In5Au2 in I4/mmm, pressure: 8 GPa by TPSS -> density of states N(E) averaged over approximately EF ± 0.2 eV 0.407 states/eV per atom
NiTi3Si4 in Pm, ε_biax = -4.5% in the (100) plane by r2SCAN meta-GGA -> density of states N(E) averaged over approximately EF ± 0.2 eV 0.398 states/eV per atom
TiWSi2 in Pmc21 by DFT-LDA -> density of states N(E) averaged over approximately EF ± 0.2 eV 0.703 states/eV per atom
Sn2Mo3Hf3 in R32, ε_biax = +1.2% in the (11-20) plane by DFT (PBEsol) -> density of states N(E) averaged over approximately EF ± 0.2 eV 1.013 states/eV per atom, strain energy 3.286 meV/atom, average in-plane stress (σxx + σyy)/2 (tensile > 0) 2.336 GPa
V2O4Se in C2/m, pressure: 6 GPa by WC -> density of states N(E) averaged over approximately EF ± 0.2 eV 0.684 states/eV per atom
Nb4C3N in Pm-3m by DFT (PBE) (remark: doubtful) -> density of states N(E) averaged over approximately EF ± 0.2 eV 0.368 states/eV per atom
Si3Ge2Sn in P3m1, -1% [1-100] uniaxial strain by DFT (PBE) -> density of states N(E) averaged over approximately EF ± 0.2 eV 0.079 states/eV per atom, strain energy 0.849 meV/atom, σ (uniaxial, tension positive) -0.995 GPa
AuNi4Co2Fe in Pmm2 by DFT (PBE) -> density of states N(E) averaged over approximately EF ± 0.2 eV 0.984 states/eV per atom, spin polarization near the Fermi level -67.50 %, largest local spin magnetic moment μ_spin 2.679 μB
Al5Ti3 in Pmmm, ε_biax = +1.5% in the (001) plane by r2SCAN meta-GGA -> density of states N(E) averaged over approximately EF ± 0.2 eV 0.535 states/eV per atom, strain energy 4.669 meV/atom, average in-plane stress (σxx + σyy)/2 (tensile > 0) 3.240 GPa
NiPtCoFe3 in P4mm by optB88-vdW -> density of states N(E) averaged over approximately EF ± 0.2 eV 1.028 states/eV per atom, spin polarization near the Fermi level -69.36 %, largest local spin magnetic moment μ_spin 2.863 μB
RuTiSr2O6 in P4/mmm, pressure: 1.5 GPa by DFT (PBEsol) -> density of states N(E) averaged over approximately EF ± 0.2 eV 0.359 states/eV per atom, spin polarization near the Fermi level 15.60 %, largest local spin magnetic moment μ_spin 0.346 μB
AlHfCaSrO6 in F-43m by DFT (PBEsol) -> density of states N(E) averaged over approximately EF ± 0.2 eV 0.449 states/eV per atom
ReSTe in R3m by r²SCAN+rVV10 -> density of states N(E) averaged over approximately EF ± 0.2 eV 0.752 states/eV per atom, mean magnitude of the group velocity on the Fermi surface 3.112 10⁵ m/s
silver indium telluride (AgInTe2) in R-3m by r²SCAN+SOC -> density of states N(E) averaged over approximately EF ± 0.2 eV 0.450 states/eV per atom, mean magnitude of the group velocity on the Fermi surface 5.137 10⁵ m/s
AlInPSb in P3m1, ε_biax = +2% in the (10-10) plane by PW91 -> density of states N(E) averaged over approximately EF ± 0.2 eV 0.083 states/eV per atom, strain energy 7.179 meV/atom, average in-plane stress (σxx + σyy)/2 (tensile > 0) 1.941 GPa
NiCoSi4 in P4/mmm by DFT (PBE) -> density of states N(E) averaged over approximately EF ± 0.2 eV 0.179 states/eV per atom
MoWCSi in P3m1 by DFT (PBE) -> density of states N(E) averaged over approximately EF ± 0.2 eV 0.349 states/eV per atom, mean magnitude of the group velocity on the Fermi surface 4.286 10⁵ m/s, polycrystalline shear modulus in the Voigt-Reuss-Hill approximation 159.4 GPa, Young's modulus E in the Hill approximation 399.7 GPa, c11 419.1 GPa, c12 172.3 GPa
GaB2N2Sb in Cm by DFT-LDA -> density of states N(E) averaged over approximately EF ± 0.2 eV 0.206 states/eV per atom
TlZnAg6 in P4/mmm by DFT (PBE) (remark: doubtful: the k-mesh, or the interpolation on it, may be too coarse) -> density of states N(E) averaged over approximately EF ± 0.2 eV 0.292 states/eV per atom
HfNiGe2 in Pmc21, +1.5% biaxial strain in the (001) plane by DFT (PBE) -> density of states N(E) averaged over approximately EF ± 0.2 eV 0.560 states/eV per atom, strain energy 3.642 meV/atom, average in-plane stress (σxx + σyy)/2 (tensile > 0) 2.237 GPa
rhodium germanide (RhGe) in Pnma, +0.8% [100] uniaxial strain by DFT (PBEsol) -> density of states N(E) averaged over approximately EF ± 0.2 eV 0.429 states/eV per atom, strain energy 0.502 meV/atom, σ (uniaxial, tension positive) 1.571 GPa
CaBiI in Fmmm, at 4 GPa by DFT (PBEsol) (remark: doubtful) -> density of states N(E) averaged over approximately EF ± 0.2 eV 0.213 states/eV per atom
WTaZrN3 in P3m1, pressure: 20 GPa by LAK -> density of states N(E) averaged over approximately EF ± 0.2 eV 0.393 states/eV per atom
ordered FeSe0.5Te0.5 in P-6m2 by DFT (PBE) -> density of states N(E) averaged over approximately EF ± 0.2 eV 0.971 states/eV per atom, spin polarization near the Fermi level -22.19 %, largest local spin magnetic moment μ_spin 1.653 μB
B2 AuMg in Pm-3m by DFT (PBE) -> density of states N(E) averaged over approximately EF ± 0.2 eV 0.280 states/eV per atom
rocksalt lanthanum monosulfide in Fm-3m by DFT (PBEsol) -> density of states N(E) averaged over approximately EF ± 0.2 eV 0.539 states/eV per atom, mean magnitude of the group velocity on the Fermi surface 7.333 10⁵ m/s, polycrystalline shear modulus in the Voigt-Reuss-Hill approximation 43.60 GPa, Young's modulus E in the Hill approximation 112.7 GPa, c11 223.0 GPa, c12 24.10 GPa
Ba2PbSnO6 in P4/mmm by DFT (PBEsol) (remark: doubtful) -> density of states N(E) averaged over approximately EF ± 0.2 eV 0.046 states/eV per atom
WHfN2 in P-6m2, [0001], [11-20] shear strain component = +4.5% by DFT-LDA -> density of states N(E) averaged over approximately EF ± 0.2 eV 0.202 states/eV per atom, mean magnitude of the group velocity on the Fermi surface 2.836 10⁵ m/s, strain energy 14.54 meV/atom, stress in shear 9.665 GPa
NiPtMo6 in P4/mmm, in the Fe6PtNi lattice by DFT (PBEsol) -> density of states N(E) averaged over approximately EF ± 0.2 eV 0.966 states/eV per atom
Cd5ZnP2BiAs in Amm2 by DFT (PBEsol) -> density of states N(E) averaged over approximately EF ± 0.2 eV 0.102 states/eV per atom
B2 CuY by DFT-LDA -> density of states N(E) averaged over approximately EF ± 0.2 eV 0.571 states/eV per atom, mean magnitude of the group velocity on the Fermi surface 5.959 10⁵ m/s
ordered Sn0.1Ge0.9 in Imm2 by r2SCAN meta-GGA -> density of states N(E) averaged over approximately EF ± 0.2 eV 0.016 states/eV per atom